DFT results

Sr₂O₅I(100) surface (C2, monoclinic), 13.6 Å film by vdW-DF-cx (remark: doubtful: the cells may differ in a second way, such as a distortion that only some of them made, so their differences needn't come from the stated change) -> vacuum work function 3.38 eV
Ba2Au6Ge3 (P-62m), (10-10) surface, 13.6 Å film by r²SCAN+SOC -> vacuum work function 3.14 eV
Ti₂GaN(112̄0) surface (R3m, rhombohedral), 7.4 Å film by HSE06 -> vacuum work function 3.16 eV
KRh2P2 (I4/mmm), (100) surface, 5.8 Å film by r²SCAN+D3(BJ)-ATM -> vacuum work function 4.14 eV
PdNi₂P, (010)-oriented slab, about 8 Å thick (on the ordered crystal's own axes), with Rh for the outermost Pd by PBEsol -> vacuum work function 4.72 eV
Zr2MoSi6 (C222), (001) surface, 20.0 Å film by r2SCAN -> vacuum work function 3.31 eV
Ru2NiGeSi2 (P4/mmm), (110) surface, 4.2 Å film by vdW-DF2 -> vacuum work function 4.83 eV
Mo₂Al(101̄1) surface (P3̄m1, trigonal), 8.8 Å film by PBEsol -> vacuum work function 4.01 eV
La₄Sn₂O(100) surface (I4/mmm, tetragonal), 4.8 Å film by PBEsol -> vacuum work function 2.81 eV
Ba₈ZnGa₂(110) surface (C2/m, monoclinic), 16.4 Å film by PBEsol -> vacuum work function 2.34 eV
Fe₆Co, (112̄0)-oriented slab, about 10 Å thick ({321} on the underlying cubic axes), with Mn for the outermost Fe by HSE12s -> vacuum work function 4.04 eV
La₂AuCu, (110)-oriented slab, about 8 Å thick (on the ordered crystal's own axes), with Pt for the outermost Au by PBEsol -> vacuum work function 3.00 eV
Y₂ZrRh₃(101̄0) surface (P3̄m1, trigonal), 8.2 Å film by HSE06 -> vacuum work function 2.89 eV
Sc4IrNi2 (R-3m), (0001) surface, 14.4 Å film by r2SCAN -> vacuum work function 2.64 eV
CsCl-type thorium monoselenide(110) surface, 15.3 Å film by r2SCAN -> vacuum work function 2.32 eV
Nb₂Co₃Sn(101̄0) surface (P6₃/mmc, hexagonal), 4.3 Å film by PBEsol+SOC (remark: doubtful) -> vacuum work function 4.37 eV
Rh₂NiAl₃(110) surface (P4/mmm, tetragonal), 8.4 Å film by LDA -> vacuum work function 4.88 eV
YRuSi(010) surface (Pnma, orthorhombic), 6.4 Å film by r2SCAN -> vacuum work function 3.69 eV
Ta₃W₃Mo(112̄0) surface (R3m, rhombohedral), 9.0 Å film by HSE06 -> vacuum work function 4.85 eV
Rh₅CuAl₆(001) surface (Immm, orthorhombic), 6.4 Å film by HSE06 -> vacuum work function 4.81 eV
YIrSn (Pnma), (001) surface, 15.9 Å film by LDA -> vacuum work function 3.21 eV
ordered Mg₂PdGa₀.₅Al₀.₅(112̄0) surface (P6̄m2, hexagonal), 8.8 Å film by PBEsol -> vacuum work function 4.20 eV
ZnAl3 (P4/mmm), (110) surface, 4.0 Å film by HSE06 -> vacuum work function 4.35 eV
TiZn(101) surface (P4/mmm, tetragonal), 18.0 Å film by HSE06 -> vacuum work function 4.36 eV
YScSi(100) surface (I4/mmm, tetragonal), 8.3 Å film by MS1 -> vacuum work function 3.22 eV
TaWMo₄Al₂(112̄0) surface (R3̄m, rhombohedral), 6.6 Å film by HSE06 -> vacuum work function 4.71 eV
ZrSbSe(100) surface (Immm, orthorhombic), 9.4 Å film by TASK -> vacuum work function 3.63 eV
PtPdSi2 (P21/m), (010) surface, 5.3 Å film by LDA -> vacuum work function 4.82 eV
NiCu₄Al₅(110) surface (P4/mmm, tetragonal), 8.3 Å film by HSE06 -> vacuum work function 4.64 eV
MgAu₆Zn₅(001) surface (Immm, orthorhombic), 19.7 Å film by HISS -> vacuum work function 4.91 eV
TaMo8 (I4/mmm), (110) surface, 13.3 Å film by r²SCAN+SOC -> vacuum work function 4.54 eV
Mg₂Zn₂Al, (100)-oriented slab, about 13 Å thick (on the ordered crystal's own axes), with In for the outermost Mg by HSE06 -> vacuum work function 4.24 eV